r²SCAN+rVV10 predicts that SrY2Te4 (space group Cmcm) has a net magnetic moment μ of 0.00 μB/atom.

r²SCAN+rVV10 predicts that Sc2SnO4 (space group Pca2_1) has a density of 4.63 g/cm³, an E_compound − E_competing phases of 71 meV per atom and a crystal binding energy relative to isolated atoms of 6.47 eV/atom.

HSE06 hybrid DFT gives Si4ON5H (space group Cm) a calculated minimum direct band gap of 6.56 eV.

r²SCAN+U gives the (001) surface plane of Sr3LaMo3O12 (space group P-1) a surface energy per unit area of 0.58 J m⁻².

r²SCAN+rVV10 gives GeSbSe4 (space group P-1) a net magnetic moment μ of 0.00 μB/atom.

r2SCAN meta-GGA gives Ba2ZnMoO6 (space group R-3m) an atomic volume of 13.8 Å³ per atom.

r²SCAN+rVV10 gives HoMnPS (space group P-3m1) (remark: 4f moments left out) a maximum local magnetic moment of 3.77 Bohr magnetons, a magnetisation μ0M of 0.00 T and a min(E_non-FM) − EFM of -421 meV per magnetic atom.

r²SCAN+rVV10 gives CBi (space group C2/m) a density of 7.97 g/cm³, an E_compound − E_competing phases of 36 meV per atom, a crystal binding energy relative to isolated atoms of 5.09 eV/atom and a DOS at the Fermi level of 0.11 per eV per atom.

r²SCAN+rVV10 gives Cu3Ga2P4 (space group R3m) a density of 4.96 g/cm³, an E_compound − E_competing phases of 63 meV per atom, a crystal binding energy relative to isolated atoms of 3.86 eV/atom and a DOS at the Fermi level of 0.30 per eV per atom.

r2SCAN meta-GGA predicts that Li2MgCdHfO5 (space group Cm) has an atomic volume of 10.5 Å³ per atom.

r2SCAN meta-GGA predicts that Zr12Ti3CrRu8O4 (space group R-3m) has a bulk modulus K of 194 GPa.

r²SCAN+rVV10 gives Si4Se9 (space group P2_1) a density of 3.76 g/cm³ and a crystal binding energy relative to isolated atoms of 3.77 eV/atom.

r²SCAN+rVV10 gives CuInSn2SiN4 (space group Pc) a net magnetic moment μ of 0.00 μB/atom.

r2SCAN meta-GGA gives SrPd2Ge4 (space group C2/m) an E_form of -0.41 eV/atom.

HSE06 hybrid DFT gives MnGa(AsO4)2 (space group I-4) an atomic volume of 16.4 Å³ per atom.

r2SCAN meta-GGA predicts that InMoO3 (space group C2/m) has an atomic volume of 16.0 Å³ per atom.